First-principles data

BaTiSi3O9 [P-6c2] / Boltzmann equation in r2SCAN / off-diagonal fraction κ_OD/κ_L at 300 K (BTE, r2SCAN): 17.00 % / κ_L,max/κ_L,min at 300 K (r2SCAN, BTE): 1.77 / κ_lat along the lowest-conductivity axis (T = 300 K, BTE, r²SCAN): 2.50 W/m·K / mean relative phonon linewidth at 300 K (r2SCAN): 2.0 % / average κ_L (r2SCAN, 300 K): 3.14 W/m·K
KAlSb4 [Pnma] / Boltzmann equation in r2SCAN / off-diagonal fraction κ_OD/κ_L at 300 K (BTE, r2SCAN): 5.52 % / κ_L,max/κ_L,min at 300 K (r2SCAN, BTE): 4.43 / κ_lat along the lowest-conductivity axis (T = 300 K, BTE, r²SCAN): 0.66 W/m·K / average frequency-normalised phonon linewidth at 300 K (Boltzmann transport, r2SCAN): 1.56 % / mean κ_lat at T = 300 K obtained by solving the phonon Boltzmann equation with r2SCAN force constants: 1.42 W/m·K
ordered Hf0.25Zr0.75O2 [P1, no. 1] / Boltzmann equation in r2SCAN / off-diagonal fraction κ_OD/κ_L at 300 K (BTE, r2SCAN): 5.62 % / κ_L,max/κ_L,min at 300 K (r2SCAN, BTE): 1.15 / κ_lat along the lowest-conductivity axis (T = 300 K, BTE, r²SCAN): 7.69 W/m·K / mean relative phonon linewidth at 300 K (r2SCAN): 1.8 % / average κ_L (r2SCAN, 300 K): 8.12 W/m·K
AgLaO2 [R-3m, no. 166] / Boltzmann equation in r2SCAN / off-diagonal fraction κ_OD/κ_L at 300 K (BTE, r2SCAN): 1.33 % / κ_L,max/κ_L,min at 300 K (r2SCAN, BTE): 1.19 / κ_lat along the lowest-conductivity axis (T = 300 K, BTE, r²SCAN): 7.95 W/m·K / average frequency-normalised phonon linewidth at 300 K (Boltzmann transport, r2SCAN): 2.65 % / mean κ_lat at T = 300 K obtained by solving the phonon Boltzmann equation with r2SCAN force constants: 8.45 W/m·K / average lattice thermal conductivity at 300 K for a grain size of 20 nm (r2SCAN): 3.32 W/m·K
ordered Ga0.5Al0.5Sb [P-4m2, no. 115] / Boltzmann equation in r2SCAN+rVV10 / off-diagonal fraction κ_OD/κ_L at 300 K (BTE, r2SCAN): 0.08 % / κ_L,max/κ_L,min at 300 K (r2SCAN, BTE): 1.13 / κ_lat along the lowest-conductivity axis (T = 300 K, BTE, r²SCAN): 38.25 W/m·K / average frequency-normalised phonon linewidth at 300 K (Boltzmann transport, r2SCAN): 0.42 % / mean κ_lat at T = 300 K obtained by solving the phonon Boltzmann equation with r2SCAN force constants: 41.56 W/m·K
W2Ba3O9 [R-3c, no. 167] / Boltzmann equation in r2SCAN / off-diagonal fraction κ_OD/κ_L at 300 K (BTE, r2SCAN): 23.21 % / r2SCAN anisotropy ratio (max/min) of the lattice thermal conductivity κ_L at 300 K: 1.22 / smallest principal value of the lattice thermal conductivity tensor at 300 K calculated with the r²SCAN functional: 1.39 W/m·K / mean relative phonon linewidth at 300 K (r2SCAN): 3.8 % / mean κ_lat at T = 300 K obtained by solving the phonon Boltzmann equation with r2SCAN force constants: 1.49 W/m·K
La2C3N6 [C2/m, no. 12] / Boltzmann equation in r2SCAN / off-diagonal fraction κ_OD/κ_L at 300 K (BTE, r2SCAN): 4.64 % / κ_L,max/κ_L,min at 300 K (r2SCAN, BTE): 2.23 / smallest principal value of the lattice thermal conductivity tensor at 300 K calculated with the r²SCAN functional: 3.36 W/m·K / average frequency-normalised phonon linewidth at 300 K (Boltzmann transport, r2SCAN): 2.68 % / mean κ_lat at T = 300 K obtained by solving the phonon Boltzmann equation with r2SCAN force constants: 5.08 W/m·K
Te2O5 [P2_1, no. 4] / Boltzmann equation in r2SCAN / off-diagonal fraction κ_OD/κ_L at 300 K (BTE, r2SCAN): 3.16 % / κ_L,max/κ_L,min at 300 K (r2SCAN, BTE): 3.05 / κ_lat along the lowest-conductivity axis (T = 300 K, BTE, r²SCAN): 3.00 W/m·K / average frequency-normalised phonon linewidth at 300 K (Boltzmann transport, r2SCAN): 1.55 % / mean κ_lat at T = 300 K obtained by solving the phonon Boltzmann equation with r2SCAN force constants: 6.42 W/m·K / average lattice thermal conductivity at 300 K for a grain size of 20 nm (r2SCAN): 2.47 W/m·K
chalcopyrite AlCuSe2 / Boltzmann equation in r2SCAN / off-diagonal fraction κ_OD/κ_L at 300 K (BTE, r2SCAN): 1.96 % / κ_L,max/κ_L,min at 300 K (r2SCAN, BTE): 1.10 / κ_lat along the lowest-conductivity axis (T = 300 K, BTE, r²SCAN): 5.54 W/m·K / average frequency-normalised phonon linewidth at 300 K (Boltzmann transport, r2SCAN): 1.74 % / mean κ_lat at T = 300 K obtained by solving the phonon Boltzmann equation with r2SCAN force constants: 5.73 W/m·K / average lattice thermal conductivity at 300 K for a grain size of 20 nm (r2SCAN): 1.34 W/m·K
AlHf2N MAX phase / Boltzmann equation in r2SCAN / off-diagonal fraction κ_OD/κ_L at 300 K (BTE, r2SCAN): 0.00 % / mean relative phonon linewidth at 300 K (r2SCAN): 0.6 %
Cd3Mg2TeS4 [I-4m2, no. 119] / Boltzmann equation in r2SCAN+rVV10 / off-diagonal fraction κ_OD/κ_L at 300 K (BTE, r2SCAN): 2.62 % / κ_L,max/κ_L,min at 300 K (r2SCAN, BTE): 2.73 / κ_lat along the lowest-conductivity axis (T = 300 K, BTE, r²SCAN): 1.84 W/m·K / average frequency-normalised phonon linewidth at 300 K (Boltzmann transport, r2SCAN): 2.05 % / mean κ_lat at T = 300 K obtained by solving the phonon Boltzmann equation with r2SCAN force constants: 3.97 W/m·K
CdAg2SiTe4 [I-42m, no. 121] / Boltzmann equation in r2SCAN+rVV10 / off-diagonal fraction κ_OD/κ_L at 300 K (BTE, r2SCAN): 13.47 % / κ_L,max/κ_L,min at 300 K (r2SCAN, BTE): 1.28 / κ_lat along the lowest-conductivity axis (T = 300 K, BTE, r²SCAN): 0.63 W/m·K / average frequency-normalised phonon linewidth at 300 K (Boltzmann transport, r2SCAN): 5.38 % / mean κ_lat at T = 300 K obtained by solving the phonon Boltzmann equation with r2SCAN force constants: 0.75 W/m·K